Computed values

| Crystal | Space group | Case | Method | Remark | Result |
|---|---|---|---|---|---|
| amorphous InGaZnO₄ with a low mass density of 5.24 g cm⁻³ | - | O atom (neighbours Ga at 1.84 Å (which has 4 O), In at 2.11 Å (5 O), In at 2.12 Å (4 O); 2.98 Å from the defect) at an O vacancy (charge +2; the missing O was bonded to 2 In and 2 Zn; nearest metals Zn at 2.3 Å, In at 2.5 Å, Zn at 3.1 Å, Ga at 3.3 Å and In at 3.3 Å) | HSE06 ΔSCF on r2SCAN geometries | not checked against measurements; a learned potential made the glass; without the cell's charged background, about 0.2 eV higher per unit of positive charge | O 1s binding energy relative to the average for oxygen in the defect-free film 0.83 eV |
| stack of HfO₂ (monoclinic, (010) orientation) between TiN(001) electrodes with its oxygen content raised by 3.7 atoms/nm² | - | O atom (bonded to 1 Nb at 1.80 Å and 1 Ti at 1.97 Å with an angle of 122°; bonded to the added Nb; 1.9 Å into the monoclinic HfO2(010) from the electrode's outer plane) at Nb on Hf's site (2.9 Å into the monoclinic HfO2(010) from the electrode's outer plane) in a stack | PBEsol ΔSCF on r2SCAN geometries | atoms' shifts narrowly missed their lab check; one small model of the interface | O 1s chemical shift relative to the same atom in the absence of the defect 0.45 eV; contribution of initial-state effects to the oxygen 1s XPS shift compared with the same atom without the defect 0.56 eV; final-state component of the O 1s CLS vs. the same atom in the defect-free cell -0.11 eV |
| bromellite (beryllia) | - | (F_O–V_O) defect complex, charge +1, atom: O with 4 Be at 1.59 to 1.67 Å, 2.7 Å from the defect | r2SCAN ΔSCF | such values missed their lab check | O 1s XPS chemical shift relative to the defect-free host 0.69 eV; initial-state term of ΔE_B(O 1s) (defective minus perfect crystal) 0.80 eV; final-state contribution to the O 1s core-level shift relative to the perfect crystal -0.11 eV |
| Ga₂O₃ (amorphous) | - | O atom (neighbours Ga at 1.89 Å (which has 5 O), Ga at 2.05 Å (5 O), Ga at 2.07 Å (4 O), Ga at 2.16 Å (5 O); 3.45 Å from the defect) at an O vacancy (charge +2; the missing O was bonded to 3 Ga; nearest metals Ga at 2.4 Å, Ga at 2.5 Å, Ga at 2.6 Å, Ga at 3.5 Å and Ga at 3.5 Å) | LAK ΔSCF on r2SCAN geometries | not checked against measurements; a learned potential made the glass; includes a lasting rearrangement of the glass; without the cell's charged background, about 0.2 eV higher per unit of positive charge | O 1s binding energy relative to the average for oxygen in the defect-free film -0.02 eV |
| cubic yttrium(III) oxide | Ia3̄ | Ge_Y, charge -1, on the Y site with 6 O at 2.28 Å, atom: O with 1 Ge at 2.01 Å and 3 Y at 2.26 to 2.33 Å, 2.0 Å from the defect | HSE06 ΔSCF on r2SCAN geometries | such values missed their lab check | O 1s XPS chemical shift relative to the defect-free host 0.09 eV |
| amorphous mixed oxide of indium, gallium and zinc in the atomic proportions 3:1:2 | - | O atom (neighbours In at 2.10 Å (which has 6 O), In at 2.14 Å (6 O), In at 2.18 Å (6 O); 3.24 Å from the defect) at interstitial H (charge -1; as H on metal; nearest metals In at 1.8 Å, Zn at 1.8 Å, In at 2.8 Å, Zn at 2.8 Å and Zn at 3.0 Å) | LAK ΔSCF on r2SCAN geometries | not checked against measurements; a learned potential made the glass; usually not the lowest form at this charge; includes a lasting rearrangement of the glass; without the cell's charged background, about 0.2 eV higher per unit of positive charge | O 1s binding energy relative to the average for oxygen in the defect-free film -0.75 eV |
| amorphous In-Zn oxide (In:Zn = 1:5) | - | O atom (neighbours Zn at 1.95 Å (which has 4 O), Zn at 1.96 Å (4 O), Zn at 1.98 Å (4 O), Zn at 2.04 Å (4 O)), defect-free, quenched sample 1 | r2SCAN ΔSCF | not checked against measurements; a learned potential made the glass | O 1s binding energy relative to the average for oxygen in the defect-free film 0.25 eV |
| amorphous mixed oxide of indium, gallium and zinc in the atomic proportions 4:1:1 | - | O atom (of a hydroxyl; neighbours Ga at 1.91 Å (which has 4 O), In at 2.24 Å (6 O); H at 0.969 Å; 0.97 Å from the defect) at interstitial H (charge -1; as a hydroxyl; nearest metals Ga at 2.4 Å, In at 2.6 Å, In at 2.7 Å, In at 2.8 Å and In at 3.2 Å) | r2SCAN ΔSCF | a learned potential made the glass; metals trap two of the electrons, and in HSE06 such forms are almost never as stable as charge +1; includes a lasting rearrangement of the glass; without the cell's charged background, about 0.2 eV higher per unit of positive charge | O 1s binding energy relative to the average for oxygen in the defect-free film 1.67 eV |
| clean α-Al₂O₃(0001) | - | O atom (bonded to C and Si, and to Al of the surface) of intact adsorbed Si(OEt)4, surface coverage 0.73 nm⁻² | HSE06 ΔSCF on r2SCAN+rVV10 geometries | not checked against measurements | ΔE_B(O 1s) relative to O bound to C and Si in gaseous Si(OC₂H₅)₄ 1.39 eV |
| amorphous mixed oxide of indium, gallium and zinc in the atomic proportions 5:1:6 | - | O atom (of a hydroxyl; neighbours Zn at 1.99 Å (which has 4 O), Zn at 2.08 Å (4 O), In at 2.35 Å (6 O); H at 0.971 Å; 0.97 Å from the defect) at interstitial H (charge -1; as a hydroxyl; nearest metals Zn at 2.4 Å, Zn at 2.5 Å, In at 2.7 Å, Zn at 2.9 Å and Zn at 3.3 Å) | r2SCAN ΔSCF | a learned potential made the glass; it may ionize in a larger cell; metals trap two of the electrons, and in HSE06 such forms are almost never as stable as charge +1; without the cell's charged background, about 0.2 eV higher per unit of positive charge | O 1s binding energy relative to the average for oxygen in the defect-free film 2.41 eV |
| bare (0001)-oriented slab of hexagonal La₂O₃ | - | O atom (in C2H3O2; bonded to C, and to 2 La of the surface; one of 2 alike) of reacted acetic acid (split into C2H3O2 (on La) and H (on O)), surface coverage 0.83 nm⁻² | r2SCAN ΔSCF on r2SCAN+rVV10 geometries | not checked against measurements; other products may be lower; a little less sure, as it converged slowly | O 1s BE shift (reference: O attached to C in AcOH vapor) -1.87 eV; electronic relaxation part of the oxygen 1s XPS shift, referenced to O attached to C in AcOH vapour -1.88 eV |
| amorphous HfO2 on amorphous SiO2 (model 2) | - | O atom (bonded to 3 Hf at 2.06 to 2.11 Å; 5.3 Å into the amorphous HfO2 from the interface) in a stack | r2SCAN ΔSCF on HSE06 geometries | atoms' shifts narrowly missed their lab check; one small model of the interface | oxygen 1s binding energy minus its average over the interior of the amorphous HfO₂ layer 0.02 eV |
| wurtzite zinc(II) oxide | P6₃mc | (Cu_Zn–In_Zn) defect complex, charge 0, atom: O with 3 Zn at 1.99 to 2.03 Å and 1 In at 2.07 Å, 2.1 Å from the defect | HSE06 ΔSCF on r2SCAN geometries | such values missed their lab check | O 1s XPS chemical shift relative to the defect-free host 0.37 eV |
| amorphous In-Ga-Zn oxide (In:Ga:Zn = 1:2:1) | - | O atom (neighbours Ga at 1.80 Å (which has 4 O), In at 2.05 Å (6 O), In at 2.26 Å (5 O)), defect-free, quenched sample 4 | LAK ΔSCF on r2SCAN geometries | not checked against measurements; a learned potential made the glass | O 1s binding energy relative to the average for oxygen in the defect-free film -0.41 eV |
| α-quartz silicon dioxide | P3₂21 | (Mg_Si–Sn_Si) defect complex, charge -2, atom: O with 1 Sn at 1.87 Å and 1 Mg at 1.93 Å, 1.9 Å from the defect | r2SCAN ΔSCF | such values missed their lab check | O 1s XPS chemical shift relative to the defect-free host -4.43 eV; initial-state term of ΔE_B(O 1s) (defective minus perfect crystal) -3.25 eV; final-state contribution to the O 1s core-level shift relative to the perfect crystal -1.18 eV |
| SiO₂ on polar-face GaN | - | O atom (bonded to 2 Si at 1.61 to 1.63 Å with an angle of 143°; 4.8 Å from the defect's centre; 3.2 Å into the amorphous SiO2 from the interface at the Ga face (0001) of GaN) at an O vacancy (charge 0; 1.2 Å into the amorphous SiO2 from the interface at the Ga face (0001) of GaN) in a stack | r2SCAN ΔSCF on HSE06 geometries | atoms' shifts narrowly missed their lab check; one small model of the interface | oxygen 1s binding energy minus its average over the interior of the amorphous SiO₂ lacking the defect -0.18 eV |